DFT results

## NdPd4As2 (P4_2/mnm)
r2SCAN results
bulk modulus B: 141 GPa

## Sc5Ge2Te2 (Cmce)
PBEsol results
net magnetic moment μ: 0.00 Bohr magnetons per atom

## SnGe4Te4Se (R3m)
HSE06 results
computed band gap: 0.75 eV

## Eu7GdEr8Te16 (R-3m)
r2SCAN+rVV10 results
remark: 4f moments left out; the magnetic order is undecided
largest atomic magnetic moment: 7.14 μB
volume magnetization μ_0M: 0.17 T
modulus of the electron spin polarization P(E_F): 2 %
magnetic energy difference ΔE = E_other − E_FM (lowest-energy other order): -2 meV per magnetic atom

## YTi4N6 (C2/m)
r2SCAN results
computed band gap: 0.00 eV

## indium gallium zinc oxide (R3m)
r2SCAN results
computed direct gap E_g^dir: 1.77 eV
experiment: ZnInGaO4 (R-3m): band gap 3.5 eV (single crystal)

## NdTe (Fm-3m)
PBEsol results
remark: 4f moments left out
net magnetic moment μ: 0.00 Bohr magnetons per atom

## rock-salt magnesium telluride
r2SCAN+rVV10 results
net magnetic moment μ: 0.00 Bohr magnetons per atom

## MgGa2SnN4 (Pmn2_1), neutral N vacancy, N-rich
r2SCAN results
E_f: 2.52 eV

## Nd3TaO7 (C222_1), Ca at the Nd position
r2SCAN, against HSE06's band edges results
remark: 4f levels left out
defect donor level below the conduction band edge: 4.25 eV
ionization energy of the deepest defect level, measured from the nearer band edge: 0.89 eV
acceptor ionisation energy (E_A − E_V): 0.89 eV

## CrRh5 (C2/m)
r2SCAN results
elastic shear modulus: 143 GPa
modulus of elasticity in tension: 358 GPa

## Li2CuAl2 (R-3m)
r2SCAN results
elastic shear modulus: 64 GPa
modulus of elasticity in tension: 147 GPa